Computed values

According to PBEsol, InSc2N3 in Immm (remark: doubtful) has a direction-averaged hole mass m_h (harmonic mean) of 0.579 m0. According to PBEsol+D3(BJ), NaO3Cl in P21/m (remark: doubtful) has a direction-averaged hole mass m_h (harmonic mean) of 2.777 m0. According to LAK, Ba3ZrTi2O9 in Cmm2 (+1.6% biaxial strain in the (100) plane) (remark: doubtful) has a direction-averaged hole mass m_h (harmonic mean) of 1.330 m0. According to PBE, Ti2HfPb3O9 in P4/mmm (remark: doubtful) has a direction-averaged hole mass m_h (harmonic mean) of 0.440 m0. At the PBE level, Hf2PbSnO6 in Amm2 shows a direction-averaged hole mass m_h (harmonic mean) of 0.586 m0. At the LDA level, YSc2In2N5 in Imm2 (+1% biaxial strain in the (001) plane) (remark: doubtful) shows a direction-averaged hole mass m_h (harmonic mean) of 0.370 m0. According to LDA, RbCsSCl6 in P4/nmm (remark: doubtful) has a direction-averaged hole mass m_h (harmonic mean) of 2.452 m0. According to PBE, Al3As2Sb in Imm2 (shear strain of +3.38% between the [100] and [001] directions) has a direction-averaged hole mass m_h (harmonic mean) of 0.205 m0, a strain energy per atom of 4.091 meV per atom and a stress in shear of 1.524 GPa. According to r2SCAN+D3(BJ), SiGe3C4 in P-43m (+2% uniaxial strain along [001], other dimensions held) has a direction-averaged hole mass m_h (harmonic mean) of 0.438 m0, a strain energy per atom of 4.993 meV per atom and a longitudinal stress in uniaxial tension (+) or compression (−) of 7.109 GPa. According to PBE, CaHgGeSe3 in P-6 has a direction-averaged hole mass m_h (harmonic mean) of 0.907 m0. According to PBE, Au2CaO4 in I41/a (constrained to the SrAu2O4 lattice) (remark: doubtful) has a direction-averaged hole mass m_h (harmonic mean) of 2.246 m0. At the PBEsol level, Ba2Zr2N3F3 in P-4m2 shows a direction-averaged hole mass m_h (harmonic mean) of 0.995 m0.